{"formula": "missing N atom near the interface of a Si3N4 film on Si(111)", "case": "0.8 Å into the amorphous Si3N4 from interface 1, at a site bonded to 3 Si", "xc": "HSE06", "remark": "one site in one model; a metastable level; this method missed its lab check", "vertical transition level relative to the Si valence band maximum, q = 0 → -1 [eV]": 1.13, "energy gained by relaxing the defect in charge state -1 from the geometry of charge state 0 [eV]": 0.15, "vertical transition level relative to the Si valence band maximum, q = -1 → 0 [eV]": 0.83, "energy gained by relaxing the defect in charge state 0 from the geometry of charge state -1 [eV]": 0.15, "mass-weighted displacement ΔQ between charge states 0 and -1 [amu^½ Å]": 1.0}
{"formula": "missing O atom near the interface of a SiO2 film on Si(111)", "case": "2.5 Å into the amorphous SiO2 from interface 2, at a site bonded to 2 Si", "xc": "HSE06", "remark": "one site in one model; a metastable level; the carrier is trapped on other atoms nearby; its rebonding leaves an atom further out short of a bond; the defect moves or rebonds away from this site; this method missed its lab check; includes rebonding", "vertical transition level relative to the Si valence band maximum, q = +1 → +2 [eV]": 0.08, "energy gained by relaxing the defect in charge state +2 from the geometry of charge state +1 [eV]": 0.40}
{"formula": "interstitial O near the Al2O3/Si(001) interface", "case": "0.6 Å into the Si from interface 2, the lower (001) face of Si against Al2O3, bonded to 2 Si at charge 0, bonded to 2 Al at charge -2", "xc": "HSE06", "remark": "one site in one model; a metastable level; not converged with the cell's size; its depth differs with its charge; this method missed its lab check; includes rebonding", "vertical transition level relative to the Si valence band maximum, q = -1 → -2 [eV]": 1.08, "energy gained by relaxing the defect in charge state -2 from the geometry of charge state -1 [eV]": 0.51, "mass-weighted displacement ΔQ between charge states -1 and -2 [amu^½ Å]": 13.6}
{"formula": "single Si vacancy in the near-interface region of Si2N2O on (001)-oriented Si", "case": "2.3 Å into the Si from interface 1, at a site bonded to 4 Si", "xc": "HSE06", "remark": "one site in one model; a nearby site is lower; a lower state of another sort isn't counted; includes a wider rearrangement of the stack; not converged with the cell's size; this method missed its lab check", "vertical transition level relative to the Si valence band maximum, q = +2 → +1 [eV]": 0.33, "energy gained by relaxing the defect in charge state +1 from the geometry of charge state +2 [eV]": 0.26, "vertical transition level relative to the Si valence band maximum, q = +1 → +2 [eV]": -0.19, "energy gained by relaxing the defect in charge state +2 from the geometry of charge state +1 [eV]": 0.26, "mass-weighted displacement ΔQ between charge states +2 and +1 [amu^½ Å]": 2.4}